First-principles data

compound; symmetry; system; method; result
Hf5C4N; R-3m; -; MACE-MPA-0 (machine-learned potential); average volume per atom 12 Å3/atom
HLi4N; I4_1/a, No. 88; biaxial ε_∥ = +2%, (100) plane; DFT (r2SCAN); "hole effective mass (harmonic mean over directions) 2.494 m_0; strain energy per atom 2.154 meV atom⁻¹; mean biaxial stress (tension positive) 1.937 GPa"
La2RuAlO6; P4/mmm; -; DFT (LDA); "lattice parameter along the a axis 5.430 Å; c 3.776 Å; ρ 7.484 g cm⁻³; average nearest-neighbor distance ⟨d_NN⟩ 2.030 Å; min. O–1NN distance 1.850 Å; first-shell O bond distance (max.) 1.990 Å"
BaAg2ZrTe4 (barium silver zirconium telluride); Cmm2, No. 35; uniaxial [100] strain of +3%; DFT (PBEsol); average volume per atom 33 Å3/atom